| compound | case | method | remark | result |
|---|---|---|---|---|
| conversion of [Si(C₂H₄NO₂)(OH)₅]²⁻ and C₂H₅NO₂ to [Si(C₂H₄NO₂)₂(OH)₄]²⁻ and H₂O in the aqueous phase | ligand, in any protonation state: glycinate | LC-ωPBE-D3(BJ)/SMD//B3LYP-D4 with no outer waters | not checked against measurements, and ωB97M-V/SMD's mean absolute error on binding constants is 8.1 log units | log10 of the equilibrium constant at 25 °C 3.3 |
| the aqueous equilibrium [Ti(OH)4(H2O)2] + C3H4O4 ⇌ [TiO(C3H2O4)(H2O)3] + 2 H2O | ligand, in any protonation state: malonate | DLPNO-CCSD(T)/CBS//B3LYP-D4 plus ωB97M-V/SMD solvation with no outer waters | not checked against measurements, and ωB97M-V/SMD's mean absolute error on binding constants is 8.1 log units | log10 of the equilibrium constant at 25 °C 15.7 |
| reaction of [Hf(H₃SiO₄)(OH)₃(H₂O)₂] with H₄SiO₄ in water to give [Hf(H₃SiO₄)₂(OH)₂(H₂O)₂] and H₂O | ligand, in any protonation state: silicate | r2SCAN-D4/SMD//B3LYP-D4 with 12 explicit outer waters | not checked against measurements, and ωB97M-V/SMD's mean absolute error on binding constants is 1.8 log units | log10 of the equilibrium constant at 25 °C 3.3 |
| reaction of [TaO(OH)₃(H₂O)₂] with NH₂OH in water to give [Ta(NH₂O)(OH)₄(H₂O)] and H₂O | ligand, in any protonation state: hydroxylamine | ωB97M-V/C-PCM//B3LYP-D4 with no outer waters | not checked against measurements, and ωB97M-V/SMD's mean absolute error on binding constants is 8.1 log units | log10 of the equilibrium constant at 25 °C 7.7 |
| reaction [MoO₂(OH)₂(H₂O)] + C₆H₈O₇ ⇌ [MoO₂(C₆H₇O₇)(OH)] + 2 H₂O in aqueous solution | ligand, in any protonation state: citrate | PBE0-D3(BJ)/SMD//B3LYP-D4 with 12 explicit outer waters | not checked against measurements, and ωB97M-V/SMD's mean absolute error on binding constants is 1.8 log units | log10 of the equilibrium constant at 25 °C 7.6 |
| reaction of [Zr(OH)₂(H₂O)₆]²⁺ with C₂H₄O₂ in water to give [Zr(C₂H₃O₂)(OH)(H₂O)₆]²⁺ and H₂O | ligand, in any protonation state: acetate | ωB97M-V/SMD//B3LYP-D4 with no outer waters | not checked against measurements, and ωB97M-V/SMD's mean absolute error on binding constants is 8.1 log units | log10 of the equilibrium constant at 25 °C 1.3; standard Gibbs energy of reaction at 25 °C -7.5 kJ/mol |
| reaction [TaO(OH)₃(H₂O)₂] + C₄H₄O₄ ⇌ [Ta(C₄H₂O₄)(OH)₃(H₂O)] + 2 H₂O in aqueous solution | ligand, in any protonation state: maleate | ωB97M-V/C-PCM//B3LYP-D4 with no outer waters | not checked against measurements, and ωB97M-V/SMD's mean absolute error on binding constants is 8.1 log units | log10 of the equilibrium constant at 25 °C 7.3 |
| aqueous-phase addition reaction [WO₄]²⁻ + C₂H₅NO₂ → [WO₃(C₂H₄NO₂)(OH)]²⁻ | ligand, in any protonation state: glycinate | LC-ωPBE-D3(BJ)/SMD//B3LYP-D4 with no outer waters | not checked against measurements, and ωB97M-V/SMD's mean absolute error on binding constants is 8.1 log units | log10 of the equilibrium constant at 25 °C -0.8 |
| aqueous equilibrium [Ge(OH)5]⁻ + C6H6O2 ⇌ [Ge(C6H4O2)(OH)3]⁻ + 2 H2O | ligand, in any protonation state: catecholate | r2SCAN-D4/SMD//B3LYP-D4 with 12 explicit outer waters | not checked against measurements, and ωB97M-V/SMD's mean absolute error on binding constants is 1.8 log units | log10 of the equilibrium constant at 25 °C 6.3 |
| reaction of [WO₂(OH)₂(H₂O)₂] with HF in water to give [WO₂F(OH)(H₂O)₂] and H₂O | - | LC-ωPBE-D3(BJ)/SMD//B3LYP-D4 with no outer waters | not checked against measurements, and ωB97M-V/SMD's mean absolute error on binding constants is 8.1 log units | log10 of the equilibrium constant at 25 °C 7.4 |
| the aqueous equilibrium [TiO(H2O)5]²⁺ + H4SiO4 ⇌ [Ti(H3SiO4)(OH)(H2O)4]²⁺ + H2O | ligand, in any protonation state: silicate | PBE0-D3(BJ)/SMD//B3LYP-D4 with 12 explicit outer waters | not checked against measurements, and ωB97M-V/SMD's mean absolute error on binding constants is 1.8 log units | log10 of the equilibrium constant at 25 °C 2.7 |
| reaction [SbF(OH)₃]⁻ + HF ⇌ [SbF₂(OH)₂]⁻ + H₂O in aqueous solution | - | ωB97M-V/SMD//B3LYP-D4 with no outer waters | not checked against measurements, and ωB97M-V/SMD's mean absolute error on binding constants is 8.1 log units | log10 of the equilibrium constant at 25 °C 10.0; standard Gibbs energy of reaction at 25 °C -56.9 kJ/mol |
| reaction [Ti(OH)₄(H₂O)₂] + C₂H₄O₂ ⇌ [Ti(C₂H₃O₂)(OH)₃(H₂O)] + 2 H₂O in aqueous solution | ligand, in any protonation state: acetate | LC-ωPBE-D3(BJ)/SMD//B3LYP-D4 with no outer waters | not checked against measurements, and ωB97M-V/SMD's mean absolute error on binding constants is 8.1 log units | log10 of the equilibrium constant at 25 °C 6.9 |
| aqueous equilibrium [Hf(OH)2(H2O)6]²⁺ + Cl⁻ + H⁺ ⇌ [HfCl(OH)(H2O)6]²⁺ + H2O | - | r2SCAN-D4/SMD//B3LYP-D4 with no outer waters and a literature proton hydration energy | not checked against measurements, and ωB97M-V/SMD's mean absolute error on binding constants is 8.1 log units | log10 of the equilibrium constant at 25 °C 6.6 |
| reaction of [Si(OH)₄] with C₉H₇NO in water to give [Si(C₉H₆NO)(OH)₃] and H₂O | ligand, in any protonation state: 8-hydroxyquinolinate | LC-ωPBE-D3(BJ)/SMD//B3LYP-D4 with no outer waters | not checked against measurements, and ωB97M-V/SMD's mean absolute error on binding constants is 8.1 log units | log10 of the equilibrium constant at 25 °C -2.4 |
| ligand exchange [MoCl₃(OH)(H₂O)₂] + Cl⁻ + H⁺ ⇌ [MoCl₄(H₂O)₂] + H₂O in water | - | PBE0-D3(BJ)/SMD//B3LYP-D4 with 12 explicit outer waters | not checked against measurements, and ωB97M-V/SMD's mean absolute error on binding constants is 1.8 log units | log10 of the equilibrium constant at 25 °C -5.0 |
| reaction [Ti(OH)₄(H₂O)₂] + C₆H₆O₃ ⇌ [Ti(C₆H₅O₃)(OH)₃(H₂O)] + 2 H₂O in aqueous solution | ligand, in any protonation state: maltolate | PBE0-D3(BJ)/SMD//B3LYP-D4 with no outer waters | not checked against measurements, and ωB97M-V/SMD's mean absolute error on binding constants is 8.1 log units | log10 of the equilibrium constant at 25 °C 10.5 |
| reaction [Sn(OH)₄(H₂O)₂] + C₆H₈O₇ ⇌ [Sn(C₆H₆O₇)(OH)₂(H₂O)₂] + 2 H₂O in aqueous solution | ligand, in any protonation state: citrate | ωB97M-V/C-PCM//B3LYP-D4 with no outer waters | not checked against measurements, and ωB97M-V/SMD's mean absolute error on binding constants is 8.1 log units | log10 of the equilibrium constant at 25 °C 7.0 |
| ligand exchange [Sn(OH)₄(H₂O)₂] + Cl⁻ + H⁺ ⇌ [SnCl(OH)₃(H₂O)₂] + H₂O in water | - | r2SCAN-D4/SMD//B3LYP-D4 with 12 explicit outer waters | not checked against measurements, and ωB97M-V/SMD's mean absolute error on binding constants is 1.8 log units | log10 of the equilibrium constant at 25 °C 2.4 |
| ligand substitution [Hf(OH)₂(H₂O)₆]²⁺ + C₂H₄O₂ ⇄ [Hf(C₂H₃O₂)(OH)(H₂O)₄]²⁺ + 3 H₂O in aqueous medium | ligand, in any protonation state: acetate | PBE0-D3(BJ)/SMD//B3LYP-D4 with no outer waters | not checked against measurements, and ωB97M-V/SMD's mean absolute error on binding constants is 8.1 log units | log10 of the equilibrium constant at 25 °C 7.5 |
| reaction [Ti(OH)₄(H₂O)₂] + C₅H₂F₆O₂ ⇌ [Ti(C₅HF₆O₂)(OH)₃(H₂O)] + 2 H₂O in aqueous solution | ligand, in any protonation state: hexafluoroacetylacetonate | ωB97M-V/SMD//B3LYP-D4 with 12 explicit outer waters | not checked against measurements, and ωB97M-V/SMD's mean absolute error on binding constants is 1.8 log units | log10 of the equilibrium constant at 25 °C 14.3; standard Gibbs energy of reaction at 25 °C -81.4 kJ/mol |
| formation of [NbO(NO₃)(OH)₂(H₂O)₂] from [NbO(OH)₃(H₂O)₂], NO₃⁻ and H⁺ in aqueous solution with release of H₂O | ligand, in any protonation state: nitrate | ωB97M-V/SMD//B3LYP-D4 with 12 explicit outer waters plus a DLPNO-CCSD(T) correction found without them | not checked against measurements, and ωB97M-V/SMD's mean absolute error on binding constants is 1.8 log units | log10 of the equilibrium constant at 25 °C 2.8 |
| the aqueous equilibrium [Ge(HO2)(OH)3(H2O)] + H2O2 ⇌ [Ge(HO2)2(OH)2(H2O)] + H2O | ligand, in any protonation state: peroxide | DLPNO-CCSD(T)/CBS//B3LYP-D4 plus ωB97M-V/SMD solvation with no outer waters | not checked against measurements, and ωB97M-V/SMD's mean absolute error on binding constants is 8.1 log units | log10 of the equilibrium constant at 25 °C -3.5 |
| reaction [TaO(OH)₃(H₂O)₂] + C₇H₅NO₄ ⇌ [Ta(C₇H₃NO₄)(OH)₃(H₂O)] + 2 H₂O in aqueous solution | ligand, in any protonation state: dipicolinate | PBE0-D3(BJ)/SMD//B3LYP-D4 with no outer waters | not checked against measurements, and ωB97M-V/SMD's mean absolute error on binding constants is 8.1 log units | log10 of the equilibrium constant at 25 °C 15.0 |
| ligand exchange [TeCl₂(OH)₂(H₂O)] + Cl⁻ + H⁺ ⇌ [TeCl₃(OH)(H₂O)] + H₂O in water | - | r2SCAN-D4/SMD//B3LYP-D4 with 12 explicit outer waters | not checked against measurements, and ωB97M-V/SMD's mean absolute error on binding constants is 1.8 log units | log10 of the equilibrium constant at 25 °C -3.0 |
| reaction [VO(O₂)(OH)₂]⁻ + H₂O₂ ⇌ [VO(O₂)₂(H₂O)]⁻ + H₂O in aqueous solution | ligand, in any protonation state: peroxide | r2SCAN-D4/SMD//B3LYP-D4 with 12 explicit outer waters | not checked against measurements, and ωB97M-V/SMD's mean absolute error on binding constants is 1.8 log units | log10 of the equilibrium constant at 25 °C 10.7 |
| aqueous equilibrium [NbO(OH)4(H2O)]⁻ + C6H6O2 ⇌ [NbO(C6H4O2)(OH)2(H2O)]⁻ + 2 H2O | ligand, in any protonation state: catecholate | ωB97M-V/SMD//B3LYP-D4 with no outer waters | not checked against measurements, and ωB97M-V/SMD's mean absolute error on binding constants is 8.1 log units | log10 of the equilibrium constant at 25 °C 9.6; standard Gibbs energy of reaction at 25 °C -54.5 kJ/mol |
| the aqueous equilibrium [Ti(OH)4(H2O)2] + C2H5NO2 ⇌ [Ti(C2H4NO2)(OH)3(H2O)] + 2 H2O | ligand, in any protonation state: glycinate | ωB97M-V/SMD//B3LYP-D4 with 12 explicit outer waters plus a DLPNO-CCSD(T) correction found without them | not checked against measurements, and ωB97M-V/SMD's mean absolute error on binding constants is 1.8 log units | log10 of the equilibrium constant at 25 °C 8.2 |
| conversion of [SiO₂(OH)₂]²⁻ and C₆H₅NO₂ to [SiO₂(C₆H₄NO₂)(OH)]²⁻ and H₂O in the aqueous phase | ligand, in any protonation state: picolinate | ωB97M-V/SMD//B3LYP-D4 with no outer waters | not checked against measurements, and ωB97M-V/SMD's mean absolute error on binding constants is 8.1 log units | log10 of the equilibrium constant at 25 °C -4.1; standard Gibbs energy of reaction at 25 °C 23.2 kJ/mol |
| ligand exchange [PtCl(OH)₃(H₂O)₂] + Cl⁻ + H⁺ ⇌ [PtCl₂(OH)₂(H₂O)₂] + H₂O in water | - | r2SCAN-D4/SMD//B3LYP-D4 with 12 explicit outer waters | not checked against measurements, and ωB97M-V/SMD's mean absolute error on binding constants is 1.8 log units | log10 of the equilibrium constant at 25 °C 0.6 |
| conversion of [SiO₂(OH)₂]²⁻ and C₂H₆O₂ to [SiO₂(C₂H₅O₂)(OH)]²⁻ and H₂O in the aqueous phase | ligand, in any protonation state: ethylene glycol | PBE0-D3(BJ)/SMD//B3LYP-D4 with 12 explicit outer waters | not checked against measurements, and ωB97M-V/SMD's mean absolute error on binding constants is 1.8 log units | log10 of the equilibrium constant at 25 °C 0.9 |
| reaction [Ti(OH)₄(H₂O)₂] + C₅H₉NO₂ ⇌ [Ti(C₅H₈NO₂)(OH)₃(H₂O)] + 2 H₂O in aqueous solution | ligand, in any protonation state: L-prolinate | LC-ωPBE-D3(BJ)/SMD//B3LYP-D4 with no outer waters | not checked against measurements, and ωB97M-V/SMD's mean absolute error on binding constants is 8.1 log units | log10 of the equilibrium constant at 25 °C 8.2 |